Simulation summary

Compound  Symmetry  Functional  Result
TbAgSn  P6_3mc, #186  r2SCAN  average Tb Bader charge 1.54 e; average Ag Bader charge -0.76 e; average Sn Bader charge -0.78 e
Fr2Li3I5  C2/m, #12  r2SCAN+rVV10  average Fr Bader charge 0.82 e; average Li Bader charge 0.90 e; average I Bader charge -0.87 e
RbNa2AuO2  Pnnm, #58  r2SCAN  average Rb Bader charge 0.79 e; average Na Bader charge 0.86 e; average Au Bader charge 0.06 e; average O Bader charge -1.28 e
Zr3Rh2PtZn3  P-62m, #189  r2SCAN  average Zr Bader charge 1.64 e; average Rh Bader charge -1.67 e; average Pt Bader charge -1.45 e; average Zn Bader charge -0.04 e